Calculated properties

CaFe2AsN (Cmcm) by r²SCAN => magnetic moment 0.00 μB per atom
LiCo3Rh4 (P4/mmm) by r²SCAN => magnetic moment 1.36 μB per atom
DyB3O6 (C2/c) by r²SCAN+rVV10 (remark: 4f moments left out) => magnetic moment 0.00 μB per atom
Cs3RhTl4 (Cccm) by r²SCAN => magnetic moment 0.00 μB per atom
orthorhombic perovskite NaZnF3 by r²SCAN => magnetic moment 0.00 μB per atom
Cs4PtI2 (Cmmm) by PBE => magnetic moment 0.00 μB per atom
Sn5Sb2Se8 (P-3m1) by r²SCAN+rVV10 => magnetic moment 0.00 μB per atom
CuTaO3 (R-3c) by r²SCAN => magnetic moment 0.00 μB per atom
Li4GeO4 (P-43m) by r²SCAN => magnetic moment 0.00 μB per atom
MgPdCuAu (I-4m2) by r²SCAN => magnetic moment 0.00 μB per atom
Eu3SBr4 (Amm2) by r²SCAN+rVV10 => magnetic moment 2.62 μB per atom
Fe5Be2P (I4/mmm) by r²SCAN => magnetic moment 1.42 μB per atom
LiFeF4 (Pnc2) by r²SCAN => magnetic moment 0.00 μB per atom
NaSrSb (F-43m) by r²SCAN => magnetic moment 0.00 μB per atom
HgPtF6 (R-3) by r²SCAN+rVV10 => magnetic moment 0.00 μB per atom
Ba2BiH (R-3m) by r²SCAN => magnetic moment 0.00 μB per atom
LiCuMnO4 (Imma) by r²SCAN+U => magnetic moment 0.14 μB per atom
K2SiB6P (R-3m) by r²SCAN+rVV10 => magnetic moment 0.00 μB per atom
Ag3HgF3 (R3m) by HSE06 => magnetic moment 0.00 μB per atom
Dy4Rh7Sn6 (Im-3m) by r²SCAN (remark: 4f moments left out) => magnetic moment 0.00 μB per atom
RbMgRhI6 (Imma) by r²SCAN+rVV10 => magnetic moment 0.00 μB per atom
HfNiIr2 (P4/mmm) by r²SCAN => magnetic moment 0.00 μB per atom
LaMn2TaO6 (P2_1) by r²SCAN+U => magnetic moment 0.00 μB per atom
Rb2K2RhO4 (C2/m) by r²SCAN => magnetic moment 0.00 μB per atom
Lu2YAl3 (P-3m1) by r²SCAN => magnetic moment 0.00 μB per atom
Ba2Sn3O7(OH)2 (P-1) by r²SCAN+rVV10 => magnetic moment 0.00 μB per atom
NaBeAs (P63/mmc) by r²SCAN => magnetic moment 0.00 μB per atom
Cs2MgCo2Se4 (P4_2/nnm) by r²SCAN+rVV10 => magnetic moment 0.00 μB per atom
EuRe4B4 (P42212) by r²SCAN => magnetic moment 0.73 μB per atom
Fe2CrCl6 (Pnnm) by r²SCAN+U => magnetic moment 0.00 μB per atom
PbZrF6 (Cmme) by r²SCAN => magnetic moment 0.00 μB per atom
BeNi2F9 (P1) by r²SCAN+U (remark: the magnetic order is undecided) => magnetic moment 0.08 μB per atom